SrTiO3 in non-crystalline form, reaction Sr-O + NH3 → Sr-NH2 + H-O of one molecule with one Sr-O bond, at one 2.79 Å bond picked as typical, with the attacked Sr bonded to 8 O, and the leaving O to 3 Ti and 2 Sr at angles of 75°, 83°, 88° and 161° to the bond, with the molecule beside it, before it reacts; r²SCAN+rVV10 (remark: a learned potential made the glass; other bonds change too); r(Sr_attacked–O_leaving): 2.84 angstrom; distance between the attacked Sr and the N of the molecule: 3.19 angstrom; distance between the N of the molecule and the transferred H: 1.03 angstrom; distance d(O–H) between the leaving and transferred atoms: 2.21 angstrom